First-principles data

[optB88-vdW//rev-vdW-DF2] formation of cyclo[C(C)CCHCHCH]* and H* from cyclo[C(C)CHCHCHCH]* on the Ru(0001) facet (remark: the same calculation in rev-vdW-DF2 missed its lab check): activation energy from the adsorbed reactant = 0.91 eV
[rev-vdW-DF2] the reaction CH3CH(CH2)OH* → CH3C(CH2)OH* + H* on Cu(111) (remark: this method missed its lab check): activation energy from the adsorbed reactant = 0.79 eV
[RPBE//rev-vdW-DF2] reaction NiO(dmap)* → NiO* + dmap* on Ni(111), dmap: 1-dimethylamino-2-propoxide (remark: the saddle has no imaginary mode on a rigid slab; DFT didn't follow the whole path): activation energy from the adsorbed reactant = 1.53 eV
[RPBE//rev-vdW-DF2] SiBr2CH3* → CH3* + SiBr2* on Mo(110) (remark: the path may rise further; only an estimate, as no saddle converged; further bonds break past the saddle): activation energy from the adsorbed reactant = 0.29 eV
[optB88-vdW//rev-vdW-DF2] CH2OH* → CHOH* + H* step on ruthenium/silicon-terminated CsCl-type RuSi(110) (remark: the same calculation in rev-vdW-DF2 missed its lab check): activation energy from the adsorbed reactant = 0.72 eV
[rev-vdW-DF2] the reaction Mo(N(CH3)2)2(NH3)* → Mo(N(CH3)2)2(NH2)* + H* on Mo/N-terminated β-Mo2N(001) (remark: this method missed its lab check; the barrier may be too low, as DFT didn't follow the whole path): activation energy from the adsorbed reactant = 0.80 eV
[r2SCAN+rVV10//rev-vdW-DF2] reaction Ti(Cp)* → Ti(cyclo[CCHCHCHCH])* + H* on Si-terminated C49-TiSi2(021) (axes a < c < b) (remark: the same calculation in rev-vdW-DF2 missed its lab check): activation energy from the adsorbed reactant = 2.10 eV
[rev-vdW-DF2] the reaction cyclo[C(CH3)CH2CH2CH2CH]* → cyclo[C(CH3)CH2CH2CHCH]* + H* on Ir(111) (remark: this method missed its lab check): activation energy from the adsorbed reactant = 0.44 eV, E_a,app (from the gas-phase reactant) = -0.99 eV